- Ac$_{2}$MgO$_{6}$Sn (#14): r2SCAN meta-GGA band gap E$_{g}$ neglecting spin-orbit coupling (r2SCAN) 4.51 eV
- CeRb$_{3}$Se$_{8}$Y$_{3}$ (#166): r2SCAN+rVV10 m$_{e}$* (DOS) 29 mₑ, conduction-band effective DOS at 300 K 3.8e+21 cm^-3, energy difference between the first and second conduction bands 0.18 eV, effective hole mass 1.1 mₑ, DOS effective mass m*$_{DOS}$ (holes) 2.5 mₑ, N$_{v}$ at 300 K 9.7e+19 cm^-3
- BiO$_{2}$ (#52): r2SCAN shifted to the HSE06 gap index of refraction for a-polarized light (589 nm) 2.63, refractive index along the b axis at 589 nm 2.77, index of refraction for c-polarized light (589 nm) 2.57
- I$_{6}$MoTl$_{2}$ (#148): r2SCAN+U+rVV10 enthalpy of formation -0.49 eV/atom
- AgBCaNi3 (P6/mmm): r2SCAN meta-GGA real part of the dielectric function at 633 nm -1.3, Im(ε) at 633 nm 19
- Am$_{3}$Na$_{5}$O$_{8}$ (#166): r2SCAN meta-GGA average volume per atom 14.1 Å3/atom
- Cu$_{2}$ScSe$_{3}$ (#12): r2SCAN meta-GGA N(E$_{F}$) 0.50 per eV per atom
- GdO$_{8}$PmV$_{2}$ (#119): r2SCAN meta-GGA enthalpy of formation -3.26 eV/atom